hybrid DFT (HSE06) gives LiOCN (R3m) a calculated band gap of 6.3 eV.
DFT (r2SCAN) predicts that TiBeCa$_{3}$N$_{4}$ (P-1) has a calculated band gap of 2.6 eV.
DD-r2SCANH with spin-orbit coupling predicts that TiCu$_{2}$Cl$_{6}$ (R-3) has a calculated band gap of 1.8 eV.
hybrid DFT (HSE06) gives TaTlRb$_{2}$S$_{4}$ (I-42m) a calculated band gap of 3.4 eV.
hybrid DFT (HSE06) predicts that ZrCdF$_{6}$ (Fm-3m) has a calculated band gap of 8.2 eV.
hybrid DFT (HSE06) gives MoTaRbO$_{6}$ (Ima2) a calculated band gap of 4.1 eV.
r2SCAN+U predicts that Ga$_{2}$BeO$_{4}$ (P2$_{1}$/m) (treated as non-magnetic) has a calculated band gap of 3.5 eV.
hybrid DFT (HSE06) predicts that GaCuBaH$_{6}$ (P3m1) has a calculated band gap of 1.6 eV.
hybrid DFT (HSE06) gives Rb$_{5}$AgO$_{5}$C (Pmm2) a calculated band gap of 2.4 eV.
r2SCAN+rVV10 gives HgNiK$_{2}$H$_{6}$ (Fm-3m) a calculated band gap of 1.5 eV.
r2SCAN+rVV10 gives BeTl$_{2}$GeTe$_{4}$ (I-42m) a calculated band gap of 0.6 eV.
DFT (r2SCAN) predicts that Ca2MgTeO6 (C2/m) has a calculated band gap of 4.0 eV.
DFT-PBE predicts that KIF$_{2}$ (R-3m) has a calculated band gap of 1.7 eV.
hybrid DFT (HSE06) predicts that RhCu$_{2}$LuS$_{4}$ (Pmc2$_{1}$) has a calculated band gap of 1.2 eV.
hybrid DFT (HSE06) gives Rb2BaAs2 (P63/mmc) a calculated band gap of 0.3 eV.
hybrid DFT (HSE06) gives SnKI$_{3}$ (Pnma) a calculated band gap of 1.5 eV.